DFT results

Task: estimate the PBE+D3(BJ) result for YVSe2Te2 (P-6m2, #187).
Answer: DOS within ~0.4 eV of E_F 0.701 states/eV per atom and largest local magnetic moment (spin contribution) 1.554 μ_B

Q: What does DFT (LDA) give for CrPdOSe (Pm, #6) (+1.5% uniaxial deformation along [100])?
A: The DOS within ~0.4 eV of E_F is 0.668 states/eV per atom, the largest local magnetic moment (spin contribution) is 1.977 μ_B, the E_strained − E_unstrained is 0.977 meV atom⁻¹ and the longitudinal stress in uniaxial tension (+) or compression (−) is 1.669 GPa.

Task: estimate the DFT-PBEsol result for Nb5P6 (P63/mcm) (-1.5% biaxial strain in the (0001) plane).
Answer: DOS within ~0.4 eV of E_F 0.456 states/eV per atom, E_strained − E_unstrained 5.660 meV atom⁻¹ and mean biaxial stress (tension positive) -3.573 GPa

Q: What does DFT-PBEsol give for CoNi2Al3 (P4/mmm) (-1% biaxial strain in the (001) plane)?
A: The DOS within ~0.4 eV of E_F is 0.507 states/eV per atom, the largest local magnetic moment (spin contribution) is 0.000 μ_B, the E_strained − E_unstrained is 0.756 meV atom⁻¹ and the mean biaxial stress (tension positive) is -0.992 GPa.

Task: estimate the LDA (VWN) result for MoTe2 (P2_1/m, #11).
Answer: DOS within ~0.4 eV of E_F 0.373 states/eV per atom

Q: What does DFT (r2SCAN) give for Ta3C2Si (P6_3/mmc, #194)?
A: The DOS within ~0.4 eV of E_F is 0.436 states/eV per atom.

Task: estimate the DFT (LDA) result for Mo3ReS4Se4 (P3m1, #156) (at p = 4 GPa).
Answer: DOS within ~0.4 eV of E_F 0.234 states/eV per atom and largest local magnetic moment (spin contribution) 0.001 μ_B

Q: What does DFT-PBEsol give for W2NbCrN4 (P3m1, #156) ((0001)-plane biaxial strain: +2%)?
A: The DOS within ~0.4 eV of E_F is 0.506 states/eV per atom, the E_strained − E_unstrained is 17.38 meV atom⁻¹ and the mean biaxial stress (tension positive) is 13.80 GPa.

Task: estimate the DFT-PBE result for RhPtPb4 (Cmme) (-1% uniaxial strain along [100]) (remark: doubtful).
Answer: DOS within ~0.4 eV of E_F 0.524 states/eV per atom

Q: What does DFT-PBE give for Pb2CGe (P3m1, #156) (at p = 4 GPa)?
A: The DOS within ~0.4 eV of E_F is 0.356 states/eV per atom.

Q: What does WC give for W2GeSiO8 (C2/m, #12)?
A: The DOS within ~0.4 eV of E_F is 0.305 states/eV per atom.

Task: estimate the SCAN result for Cu2GeSe3 (Cm, #8).
Answer: DOS within ~0.4 eV of E_F 0.384 states/eV per atom

Q: What does DFT-PBE give for Mn2AuAl (P4/mmm, #123) (using the Mn2AuZn cell parameters)?
A: The DOS within ~0.4 eV of E_F is 0.561 states/eV per atom and the largest local magnetic moment (spin contribution) is 3.388 μ_B.

Task: estimate the DFT (r2SCAN) result for K3W4O12 (Im-3m, #229).
Answer: DOS within ~0.4 eV of E_F 0.176 states/eV per atom

Task: estimate the AM05 result for RuNb3O8 (R-3, #148) (remark: doubtful: the average over energy may be far from the value at the Fermi level itself, and can even change the other way).
Answer: DOS within ~0.4 eV of E_F 0.595 states/eV per atom

Task: estimate the r²SCAN+rVV10 result for MnRu2Al (I4/mmm, #139) ((001)-plane biaxial strain: -1%).
Answer: DOS within ~0.4 eV of E_F 0.428 states/eV per atom and largest local magnetic moment (spin contribution) 2.826 μ_B

Task: estimate the DFT-PBE result for HfTiNbN3 (Cmmm, #65).
Answer: DOS within ~0.4 eV of E_F 0.443 states/eV per atom

Task: estimate the LAK result for ZrTa2C3 (P-3m1, #164) (+3.6% (0001) biaxial strain, out-of-plane dimension fixed).
Answer: DOS within ~0.4 eV of E_F 0.269 states/eV per atom

Q: What does DFT (r2SCAN) give for TiVGa5 (Pmc2_1, #26) ((010)-plane biaxial strain: +1%)?
A: The DOS within ~0.4 eV of E_F is 0.442 states/eV per atom, the E_strained − E_unstrained is 2.619 meV atom⁻¹ and the mean biaxial stress (tension positive) is 2.608 GPa.

Q: What does DFT-PBEsol give for W3MoSi8 (C2/m, #12) ((010)-plane biaxial strain: -3%)?
A: The DOS within ~0.4 eV of E_F is 0.102 states/eV per atom, the E_strained − E_unstrained is 49.70 meV atom⁻¹ and the mean biaxial stress (tension positive) is -21.19 GPa.

Task: estimate the DFT-PBE result for W2NCl8 (P-1, #2) ((001)-plane biaxial strain: -1%) (remark: doubtful).
Answer: DOS within ~0.4 eV of E_F 0.410 states/eV per atom

Q: What does TPSS give for C2Ge3Si7 (Cm, #8)?
A: The DOS within ~0.4 eV of E_F is 0.138 states/eV per atom.

Task: estimate the DFT-PBEsol result for four-layer hexagonal BaRuO3 ((0001)-plane biaxial strain: -1.5%) (remark: doubtful).
Answer: DOS within ~0.4 eV of E_F 0.583 states/eV per atom

Task: estimate the DFT-PBE result for Ni8SiGe3 (P-6m2, #187) (at p = 4 GPa).
Answer: DOS within ~0.4 eV of E_F 0.548 states/eV per atom